Simulation summary

Zn$_6$S$_5$Se (space group No. 5) / HSE06 / smallest interatomic separation 2.348 angstrom
Ag$_3$Pt$_{13}$ (space group No. 38), zinc dopant on a silver site (next to 1 Ag and 11 Pt), site fraction 1/6 / HSE06 / near-Fermi-level density of states (DOS, window half-width ≈ 0.4 eV) 0.803 states/eV per atom
Ga$_3$In$_2$As$_2$Sb$_3$ (100) (space group No. 44), 8.6 Å thick film / vdW-DF-cx / ionization energy 4.5 eV
NbAu2 (space group P6/mmm), Li substituting for Nb, 1 in 9 / PBEsol (remark: doubtful) / substitutional energy 0.2 eV
AgPd$_7$Se$_2$ (space group No. 139), neutral selenium monovacancy, 30 atoms/cell / PBEsol (remark: doubtful: the average over energy may be far from the value at the Fermi level itself, and can even change the other way) / near-Fermi-level density of states (DOS, window half-width ≈ 0.4 eV) 0.635 states/eV per atom
ordered Hf$_{0.5}$Zr$_{1.5}$S$_3$ (space group No. 12) / r²SCAN / near-Fermi-level density of states (DOS, window half-width ≈ 0.2 eV) 0.460 states/eV per atom
Sn$_8$Co (10-10) (space group No. 189), 20.8 Å thick film / HSE06 / near-Fermi-level density of states (DOS, window half-width ≈ 0.2 eV) 0.429 states/eV per atom
PbCdCa (10-10) (space group No. 189), 13.3 Å thick film / PBEsol / near-Fermi-level density of states (DOS, window half-width ≈ 0.2 eV) 0.380 states/eV per atom
Ni$_3$Pt$_3$Ge$_4$ (space group No. 38) / AM05 / near-Fermi-level density of states (DOS, window half-width ≈ 0.4 eV) 0.412 states/eV per atom
Y2NiF8 (space group C2/m) / r²SCAN / V/N 13 Å^3/atom
RhAg8 (space group I4/mmm), (110) surface, 12.0 Å film / PBEsol / near-Fermi-level density of states (DOS, window half-width ≈ 0.2 eV) 0.407 states/eV per atom
Sn$_4$Mn$_6$LaGe$_2$ (space group No. 191) / PBEsol / enthalpy of formation -0.2 eV/atom
L12 Mn$_3$Sb (111) (space group No. 221), 8.7 Å thick film / HSE06 / near-Fermi-level density of states (DOS, window half-width ≈ 0.2 eV) 0.508 states/eV per atom / spin polarization P close to the Fermi level -47.65 % / maximum local spin moment 4.151 Bohr magnetons
YScO4 (space group Cm), Dy substituting for Y, 1 in 4 / PBEsol / unit-cell parameter a 6.662 angstrom / b-axis length 3.545 angstrom / lattice constant c 5.893 angstrom / mean dopant–neighbour distance over the 7 closest atoms 2.288 angstrom / ΔV/V (per-atom volumes) 0.095 %
C16N8H48BrCl3 (space group P1) / HSE06 / calculated bandgap 6.4 eV
Mo$_8$V$_3$ (100) (space group No. 12), 4.7 Å thick film / HSE06 / calculated bandgap 0.0 eV
VB$_3$ (11-20) (space group No. 166), 5.8 Å thick film / PBEsol / near-Fermi-level density of states (DOS, window half-width ≈ 0.2 eV) 0.329 states/eV per atom
BiMg$_2$N (11-20) (space group No. 166), 9.9 Å thick film / r²SCAN / surface energy per unit area 1.1 J/m²
AuRh$_2$La$_5$ (space group No. 69), neutral gold-on-lanthanum antisite defect (site 1 of 3), 32-atom cell, μ$_i$ = μ$_i$(pure element) / HSE06 (remark: doubtful: it includes the strain energy of another functional's geometry) / formation enthalpy -1.7 eV
ZnCaSrP$_2$ (space group No. 36) / HSE03 / calculated lowest direct band-gap energy E$_{dir}$ 1.685 eV
Ga$_7$P$_6$As (space group No. 8), tellurium dopant on a phosphorus site (site 4 of 6), site fraction 1/12 / WC / calculated largest E$_g$ near the Fermi energy 1.235 eV / calculated HOMO-LUMO gap 0.000 eV
InB$_3$P$_4$ (space group No. 115), selenium dopant on a phosphorus site (next to 4 B), Se doping level: 25% / MS2 / near-Fermi-level density of states (DOS, window half-width ≈ 0.4 eV) 0.309 states/eV per atom
Ag$_2$Ba$_4$N (010) (space group No. 11), 7.7 Å thick film / optB88-vdW (remark: doubtful: the cells may differ in a second way, such as a distortion that only some of them made, so their differences needn't come from the stated change) / near-Fermi-level density of states (DOS, window half-width ≈ 0.2 eV) 0.680 states/eV per atom
Cu$_4$Zr$_6$ScY (space group No. 107) / AM05 / near-Fermi-level density of states (DOS, window half-width ≈ 0.4 eV) 0.914 states/eV per atom
Nb3Ir (space group Pm-3n) / r²SCAN / near-Fermi-level density of states (DOS, window half-width ≈ 0.4 eV) 0.697 states/eV per atom
PtLu$_2$ (010) (space group No. 62), 6.9 Å thick film / HSEsol / calculated bandgap 0.0 eV
V$_9$Se$_8$ (space group No. 1) / mBEEF / near-Fermi-level density of states (DOS, window half-width ≈ 0.4 eV) 0.605 states/eV per atom
Ga$_3$InNAs$_3$ (space group No. 6), neutral arsenic monovacancy (next to 2 Ga and 2 In), 32-atom cell, μ$_i$ = μ$_i$(pure element) / HSE06 (remark: doubtful: it includes the strain energy of another functional's geometry) / formation enthalpy 1.7 eV
Sn$_4$Ir$_3$RhCa$_2$ (space group No. 21) / HSE06 / near-Fermi-level density of states (DOS, window half-width ≈ 0.4 eV) 0.389 states/eV per atom
InBNP (010) (space group No. 8), 4.5 Å thick film / vdW-DF2 (remark: doubtful: it includes the strain energy of another functional's geometry) / surface energy per unit area 0.1 J/m²
Nb$_5$TaAs$_2$P$_4$ (space group No. 1), titanium dopant on a tantalum site, site fraction 1/4 / r²SCAN / substitutional energy -0.3 eV
Cd2ZnS2Te (space group Imm2), (100) surface, 8.3 Å film / r2SCAN+D4 / ionization energy 5.7 eV